DFT results

| crystal | space group | case | theory | remark | result | lab value |
|---|---|---|---|---|---|---|
| lanthanum fluoride selenide | R-3m | - | TASK | - | CBM effective mass 1.10 m_e | - |
| ordered Mg0.5Zn0.5GeAs2 | I-4 | - | LAK | - | directionally averaged hole effective mass (harmonic mean) 0.160 m_e; formation energy referenced to the I-42d phases of MgGeAs2 and ZnGeAs2 7.756 meV per atom | - |
| HgZn2SeTe2 | Imm2 | -0.5% uniaxial strain along [010] | HISS | - | lowest zone-center optical phonon frequency (negative if imaginary) 33.43 cm-1 | - |
| AgAlLi2 | F-43m | - | r2SCAN meta-GGA | - | mean density of states in a window of roughly ±0.2 eV centred on EF 0.307 states/eV per atom; mean Fermi velocity ⟨vF⟩ 10.53 10⁵ m/s; directionally averaged bare plasma frequency 7.777 eV; bulk resistivity × MFP, directional mean 8.920 10⁻¹⁶ Ω m² | - |
| Zn2NiSi | P63/mmc | - | HSE06 hybrid DFT | doubtful: it includes the strain energy of another functional's geometry | formation energy -0.21 eV/atom | - |
| NbRhSi | F-43m | - | r2SCAN meta-GGA | - | CBM effective mass 0.20 m_e | - |
| Bi2MgS6 | C2/m | - | MACE-MPA-0 (machine-learned potential) | - | volume per atom 24.7 Å3/atom | - |
| GaIn5 | C2/m | - | r2SCAN meta-GGA | - | lowest zone-center optical phonon frequency (negative if imaginary) 10.63 cm-1 | - |
| ordered In0.6Ga0.4As0.8Sb0.2 | R3m | under an applied pressure of 4.5 GPa | optPBE-vdW | - | volume per atom 26.7 Å3/atom | - |
| As2CdK3Rb | R3m | - | SevenNet-0 (machine-learned potential) | - | C44 5.74 GPa; Hill-averaged Poisson ratio 0.286; longitudinal sound velocity vl (polycrystalline) 2.765 km/s; transverse sound velocity vt of the polycrystalline aggregate 1.514 km/s; elastic Debye temperature θD 145.7 K | - |
| ordered MgSe0.5S0.5 | P4/mmm | SL with (m, n) = (1, 1) | PET-OMat-S (machine-learned potential) | - | direction-averaged lattice contribution to the thermal conductivity at 300 K 6.406 W/m·K; lattice contribution to the thermal conductivity normal to the c axis at 300 K 6.662 W/m·K; c-axis lattice thermal conductivity at 300 K 5.894 W/m·K; Tr(κL)/3 at 300 K with zero isotopic mass variance 6.526 W/m·K | - |
| Au | Fm-3m | -1.5% uniaxial strain along [001] | r2SCAN meta-GGA | doubtful: the k-mesh, or the interpolation on it, may be too coarse | 300 K lattice-scattering resistivity in the basal plane 2.896 micro-ohm cm; phonon-induced electrical resistivity in the c direction at 300 K 2.865 micro-ohm cm; electron-phonon mass enhancement parameter λ 0.211; 300 K electron mean free path 30.62 nm | unstrained Au (Fm-3m): resistivity 2.35 μΩ cm (bulk), resistivity 2.4 μΩ cm (bulk value), electron–phonon coupling constant 0.13 (femtosecond pump-probe reflectivity) |
| PtZn2Cu | Cmmm | - | PET-OMat-S (machine-learned potential) | - | bulk modulus K 142 GPa | - |
| AsMn3Pd | P-4m2 | - | HSE06 hybrid DFT | - | volume per atom 21.4 Å3/atom | - |
| ordered Li0.5Rb0.5NaS | P4mm | - | WC | - | formation energy -1.08 eV/atom | - |
| antiperovskite La3InO | Pm-3m | at 1.5 GPa | MS-PBEl | - | mean density of states in a window of roughly ±0.2 eV centred on EF 0.566 states/eV per atom | - |
| ordered InSbS1.5Se1.5 | R3m | (0001) biaxial strain, ε = +2% | r2SCAN+D3(BJ) | - | a 4.013 angstrom; lattice constant c 54.41 angstrom; calculated density 5.293 g cm⁻³; mean nearest-neighbour (NN) spacing 2.701 angstrom; shortest center-to-vertex distance in the Sb coordination polyhedron 2.670 angstrom; d_max from Sb to its first coordination shell 2.993 angstrom | - |
| AgAlCl6Rb2 | Fm-3m | - | rSCAN | - | theoretical Eg 2.81 eV | - |
| CuIr2Y2 | Immm | uniaxially strained by -1.5% along [010] | r2SCAN meta-GGA | - | lowest zone-center optical phonon frequency (negative if imaginary) 88.02 cm-1 | - |
| Ga2Hg2Sr | I4/mmm | - | MACE-MPA-0 (machine-learned potential) | - | volume per atom 25.3 Å3/atom | - |
| AuMgSc2 | P4/mmm | - | HSE06 hybrid DFT | without LO-TO splitting | highest-frequency Γ mode without LO–TO splitting 253 cm-1 | - |
| BCNa | P6_3/mmc | (0001) biaxial strain, ε = +1.5% | r2SCANh | - | theoretical Eg 2.06 eV | - |
| Ba2CaPbS4 | P2/m | - | HSE06 hybrid DFT | - | theoretical Eg 2.84 eV | - |
| SrCaSi | P42/mmc | - | DFT (PBEsol) | - | lowest zone-center optical phonon frequency (negative if imaginary) 51.29 cm-1 | - |
| Ga4InSb3Te3 | Pmm2 | - | DFT (PBEsol) | - | GH 17.35 GPa; VRH-averaged elastic modulus E 44.10 GPa; maximum zone-centre phonon frequency ω_max of the modelled cell 221.2 cm-1; formation energy referenced to the Pmm2 phases of Ga5Sb3Te3 and In5Sb3Te3 13.71 meV per atom; Hill-averaged Poisson ratio 0.271; longitudinal sound velocity vl (polycrystalline) 3.162 km/s | - |
| AlCuI4 | I-4 | - | WC | doubtful: it includes the strain energy of another functional's geometry | formation energy -0.68 eV/atom | - |
| ordered Mg0.5Cd0.25Zn0.25S | P-4m2 | - | HSE06 hybrid DFT | - | theoretical Eg 3.41 eV | - |
| SrCaAu2Zn | Imm2 | - | HSE06 hybrid DFT | - | volume per atom 25.2 Å3/atom | - |
| InLi5O4 | P2/m | - | r2SCAN+rVV10 | - | volume per atom 9.0 Å3/atom | - |
| Hf2S4Se2Ti | P3m1 | - | vdW-DF-C09 | doubtful: it includes the strain energy of another functional's geometry | formation energy -1.61 eV/atom | - |
| Mg5Pd3ScZn3 | Imm2 | - | WC | - | mean density of states in a window of roughly ±0.4 eV centred on EF 0.394 states/eV per atom | - |
| ordered In0.5Al0.5BP2 | Pmm2 | - | DFT (PBEsol) | without LO-TO splitting | highest-frequency Γ mode without LO–TO splitting 652 cm-1 | - |